[r2SCAN+rVV10] (Zn, Zr) co-doped layered hexagonal GaN with 8.33% Zn and 8.33% Zr on the cation sites, layers held flat, epitaxial constraint: wurtzite-phase (0001), biaxial strain 0%, single quasirandom configuration, Ga₄₀Zn₄Zr₄N₄₈ (remark: not checked against measurements): lattice constant a = 3.224 Å, lattice constant c = 5.019 Å
[ωB97M-V//ωB97X-D3(BJ)] the gas-phase dissociative electron attachment e⁻ + InCl2(hfac) → InCl(hfac)⁻ + Cl, hfac: hexafluoroacetylacetonato (remark: not checked against measurements): thermochemical threshold energy at 0 K = 0.35 eV
[harmonic transition-state theory on RPBE//rev-vdW-DF2] N₂H₄* → NH₂NH* + H* on Mo(321) precovered with 6.3 I/nm², surface cell area 1.11 nm² (remark: the barrier may be too high, as the path starts above the reactants' lowest state): log10 of the forward rate constant in s⁻¹ (200 °C) = 5.7, log10 of the forward rate constant in s⁻¹ (300 °C) = 7.0, log10 of the forward rate constant in s⁻¹ (400 °C) = 7.8, log10 of the backward rate constant in s⁻¹ (300 °C, per site at unit coverages) = 1.4
[r2SCAN+rVV10//rev-vdW-DF2] reaction Ni(tmeda)Cl2* → Ni(tmeda)Cl* + Cl* on Ni/Si-terminated NiSi(010) (axes b < a < c), tmeda: tetramethylethylenediamine (remark: this method puts whole depositions too far uphill; may be bound too weakly, as this method favours another spin): reaction energy (each species adsorbed separately) = -0.81 eV
[DFT (r2SCAN)] Al1 Sc1 (Pm3̄m), Ge diffusing by the vacancy mechanism, from substitutional Ge on the Sc sublattice plus an Sc vacancy, the most stable pair having Ge on an Al site: Bader charge of Ge (in the lowest state) = -1.68 e, magnetic moment of Ge (in the lowest state) = 0 μB, relaxation volume (in the lowest state) = -18.2 Å³, shortest Ge-Sc distance (in the lowest state) = 2.82 Å, shortest Ge-Al distance (in the lowest state) = 2.89 Å
[optB86b-vdW] antiparallel heterobilayer of SnS₂ (top) and GaS (bottom) under the AbbA BaC → AbbA CbA sliding transition, registry given bottom first, anions in caps, strained to a shared lattice constant a (remark: not checked against measurements; this method probably binds layers somewhat too strongly): interlayer binding energy (in AbbA CbA stacking) = 19.57 meV/Å², sliding barrier (out of AbbA CbA stacking) = 16.56 meV per unit cell, sliding barrier per area (out of AbbA CbA stacking) = 1.453 meV/Å², sliding barrier (out of AbbA BaC stacking) = 13.66 meV per unit cell
[optB86b-vdW] PtS₂/Ga₂Te₃ heterobilayer with polar α-In₂Se₃-type Ga₂Te₃, 2×2 on √3×√3, rotated 30°, strain on the polar layer, value with P pointing at PtS₂ minus value with P pointing away from it (remark: not checked against measurements; rough, as the gap is nearly or fully closed): change in the electrostatic potential step (vacuum above minus below) = 1.356 V, change in the mean electrostatic potential at PtS2's atoms relative to the polar layer's = 0.623 V
[ωB97M-V/SMD//B3LYP-D4] O-O-bond-conserving cleavage of the Si-N bond of Si(OH)F₂-NHSiH₃ by anionic HO₂⁻ in water (cluster model of silicon nitride), extra explicit waters: 3, etchant: 1 M, mechanism: associative (remark: this method missed its lab check; the change with temperature is unreliable; a deeper minimum may come first, from which it would be higher; ωB97M-V's Si-N barriers are far below those from measured etch rates): Gibbs energy barrier at 80 °C (largest rise from the reactants or any minimum reached first) = 45.3 kJ/mol, log10 of the Eyring rate per bond in s⁻¹ (80 °C, 1 mol/L of etchant) = 6.2
[r2SCAN on r2SCAN+rVV10 geometries] non-crystalline GeSe₂, reaction Se-Se + CH3OH → Se-OCH3 + H-Se of one molecule with one Se-Se bond, at one 2.38 Å bond picked for a low transition state, with the attacked Se bonded to 1 Ge and 1 Se, and the leaving Se to 1 Ge and 1 Se at an angle of 96° to the bond (remark: barely checked against measurements; a learned potential made the glass; probably about 0.2 eV too low, to judge by coupled cluster on molecules; a higher saddle may lie on the way; counted from a lower form of the glass): transition-state energy (relative to the free gas and the empty glass) = 1.72 eV
[optB88-vdW//rev-vdW-DF2] dissociation of adsorbed H₂O₂ into 2 adsorbed OH on Rh(111) at a Cp precoverage of 1.9 nm⁻², surface cell area 1.57 nm² (remark: the same calculation in rev-vdW-DF2 missed its lab check on clean surfaces' barriers; the clean surface's value is doubtful; the clean surface's cell may differ in width): energy of the transition state less that on the clean surface, both relative to the gas = -0.13 eV
[ωB97X-D3(BJ)] reactant complex (RC) of the protolysis Mo(OH)₂Cl₃(g) + H₂O(g) → Mo(OH)₃Cl₂(g) + HCl(g), doublet state: Mo-Cl distance (bond that the reaction breaks) = 2.46 Å, Mo-Cl Mayer bond order (bond that the reaction breaks) = 0.83, H-O distance (bond that the reaction breaks) = 0.97 Å, H-O Mayer bond order (bond that the reaction breaks) = 0.94, Mo-O distance (bond that the reaction forms) = 2.29 Å, Mo-O Mayer bond order (bond that the reaction forms) = 0.35
[r2SCAN with half a core hole] amorphous In-Ga-Zn oxide (In:Ga:Zn = 2:1:1), O atom (neighbours In at 2.04 Å (which has 4 O), In at 2.12 Å (5 O), In at 2.21 Å (6 O), In at 2.35 Å (6 O)), defect-free, quenched sample 6, 1 eV broadening, energy scale calibrated to ZnO's measured peak (remark: such values missed their lab check; a learned potential made the glass): onset of the O K-edge absorption (where the cross-section reaches 0.25 Mb) = 531.33 eV, centroid of the O K-edge absorption (over 528 to 548 eV) = 538.47 eV, peak energy of the O K-edge absorption (1st of 2 peaks) = 533.8 eV, peak energy of the O K-edge absorption (2nd of 2 peaks) = 538.3 eV
[hybrid DFT (HSE06)] (V_O + F) near the interface of β-Ga₂O₃(2̄01) with overlying amorphous Al₂O₃, z = 0.7 Å into amorphous Al₂O₃, with z = 0 at interface 2 (remark: one site in one model): net spin moment (charge state +1) = 0.00 μB, length of the F atom's shortest bond, to Al (charge state +1) = 1.979 Å, intrinsic atomic orbital (IAO) charge of the F atom (charge state +1) = -0.45 e
[r2SCAN+rVV10] alpha-PdCl₂(110), reaction Pd(OCH3)* + Cl* + CH3OH(g) → Pd(OCH3)2* + HCl(g) at a top Pd atom (originally bonded to 4 Cl), 1.55 nm² surface cell (remark: not checked against measurements): reaction energy of the ligand's uptake = 0.71 eV
[DFT (r2SCAN)] amorphous 2:3:1 indium-gallium-zinc oxide, Ga atom (bonded to 5 O; 3.60 Å from the defect) at an O vacancy (charge +2; the missing O was bonded to 2 In and 2 Ga; nearest metals Ga at 2.2 Å, In at 2.4 Å, In at 2.5 Å, Ga at 3.0 Å and Ga at 3.3 Å) (remark: such values missed their lab check; a learned potential made the glass): quadrupole coupling C_Q of ⁷¹Ga = 28.6 MHz, field-gradient asymmetry η = 0.23
[DFT (r2SCAN)] HfN (Fm-3m), Sb migration by the interstitial mechanism (remark: not checked against measurements): migration barrier (in all three dimensions) = 3.69 eV, solution energy at the highest saddle (against bulk Sb) = 16.27 eV, energy of the true interstitial above the lowest form, where it takes a host atom's site = 3.42 eV, migration barrier as a true interstitial, never resting on a host atom's site = 0.44 eV
[PW6B95-D3(BJ)//ωB97X-D3(BJ)] the gas-phase oxidative addition Rh(CH2CHCH2)(CO) + HF → RhH(CH2CHCH2)F(CO) (remark: the same calculation in ωB97M-V missed its lab check on activation energies): activation enthalpy at 298 K (from separated reactants, singlet path) = 41.1 kJ/mol
[HSE06 on r2SCAN geometries] amorphous 5:1:3 indium-gallium-zinc oxide, O atom (bonded to 1 In, 1 Ga and 1 Zn; 3.58 Å from the defect) at an O vacancy (charge +2; the missing O was bonded to 2 In and 2 Zn; nearest metals Zn at 2.4 Å, In at 2.6 Å, Zn at 2.6 Å, In at 2.7 Å and In at 3.3 Å) (remark: such values missed their lab check; a learned potential made the glass; includes a lasting rearrangement of the glass): quadrupole coupling C_Q of ¹⁷O = 4.34 MHz
[HISS] an O vacancy near the interface of SiO2 on Si0.75Ge0.25(001) strained to Si, 0.4 Å into the amorphous SiO2 from interface 1 (remark: one site in one model; one charge is only metastable; the same calculation in HSE06 missed its lab check): transition level above valence band of Si0.75Ge0.25 (+2/0) = -1.27 eV, transition level above valence band of Si0.75Ge0.25 (+1/0) = -2.60 eV
[r2SCAN+rVV10] S2 Sn1 (P3̄m1), cleavage along the (101̄0) plane, 1T polytype, split across a 1.06 Å interplanar gap, sulfur exposed on both sides (remark: on a k-mesh that may miss the band edges): theoretical band gap (at a rigid opening of 1.05 Å) = 1.20 eV, theoretical band gap (at a rigid opening of 1.4 Å) = 1.10 eV, theoretical band gap (at a rigid opening of 1.9 Å) = 1.06 eV, theoretical band gap (at a rigid opening of 2.6 Å) = 1.07 eV, theoretical band gap (at a rigid opening of 3.6 Å) = 1.11 eV
[DFT (r2SCAN)] Ru (P63/mmc), Ti-Cl pair (Ti on Ru's site and Cl off-centre on a vacant Ru site), 96-site supercell, 2.29 Å apart, on lattice sites 2.71 Å apart, sharing 4 host neighbours, Cl beside 6 Ru (remark: this method missed its lab check on indium's pairs in Cu and Ag; may include binding to the vacancy beside Cl): binding energy (positive if they attract) = 0.298 eV
[r2SCAN+rVV10] octafluorocyclobutane adsorbed on Ge(100)-(2×1), with one H on each dimer atom, coverage 0.78 per nm², intact (remark: not checked against measurements): adsorption energy (negative if bound) = -0.31 eV
[LAK on r2SCAN geometries] amorphous InGaZnO4 of low density (5.24 g/cm³), O atom (bonded to 2 Ga and 1 Zn; 2.52 Å from the defect) at an O vacancy with one H 4.2 Å away (charge -1; as H on metal; the missing O was bonded to 2 In and 1 Zn; the metals nearest to the vacant site are In at 1.6 Å, In at 1.8 Å, Zn at 2.2 Å, Zn at 2.6 Å and In at 3.4 Å) (remark: such values missed their lab check; a learned potential made the glass; metals trap two of the electrons, and in HSE06 such forms are almost never as stable as charge +1): quadrupole coupling C_Q of ¹⁷O = 4.58 MHz
[r2SCAN + one-dimensional multiphonon theory with HSE06 coupling] Al1 N1, Ga–vacancy defect pair (Ga_{Al}–v_{N}), spin-polarized, total moment 1 μB at charge state 0 and 0 μB at charge state -1, not the lowest-energy structure but a metastable one at charge state 0 (remark: a lower electronic state was found; such values missed their lab check badly, and real capture can be far faster): direct multiphonon capture cross-section at 300 K (electron capture at charge 0) = 1e-17 cm²